Calculated properties

adsorbed atomic Mo on the Al-terminated surface of (001)-oriented C2/m Al8Mo3 (lowest-energy termination of the ideal cut, indices refer to the β = 101° cell) was studied in RPBE (remark: the same calculation in r2SCAN missed its lab check on pure metals' adatoms; uses lower magnetic states in which it wasn't relaxed), where its Em∥, migration barrier in the [0-10] direction equals 1.17 eV and its E_f + Em, diffusion ∥ [0-10], stoichiometric, 300 °C equals 1.82 eV.